formula, case, method, remark, ¹⁷O C_Q [MHz], EFG asymmetry parameter η
amorphous In-Zn oxide (In:Zn = 5:1), "O atom (bonded to 3 In and 1 Zn at 2.11 to 2.20 Å), defect-free, quenched sample 4", r²SCAN, such values missed their lab check; a learned potential made the glass, 2.20, 0.29